At the r2SCAN+rVV10 level, a surface Pd atom (bonded to 9 Pd, and to N of the adsorbate; 0.3 Å above the adsorbate-free surface's top heavy atom; one of 3 alike) beside intact adsorbed HfCp(NMe2)3 on bare Pd(111) surface (adsorption density 0.95 nm⁻²) shows a minimum bond distance r_min(Pd–Pd) of 2.76 Å, a max. Pd-Pd bond distance of 2.94 Å and a distance from surface Pd to the bonded N atom of the adsorbate of 2.18 Å.

According to r2SCAN+rVV10, pyridine adsorbed on bare rutile GeO2(110) (coverage 0.93 per nm², intact) (remark: depends on the slab's thickness) has a binding energy to the surface (negative if bound) of -1.97 eV.